{"compound": "rhodium (111) surface with adsorbed O from an O₂ exposure of 1000 × 10⁻⁶ Torr·s at 250 K", "method": "kinetic Monte Carlo on BEEF-vdW (VASP)", "O coverage [ML]": 0.51}
{"compound": "osmium (0001) surface with adsorbed O from an O₂ exposure of 30 × 10⁻⁶ Torr·s at 400 K", "method": "kinetic Monte Carlo on the mean of r2SCAN and BEEF-vdW", "O coverage [ML]": 0.56}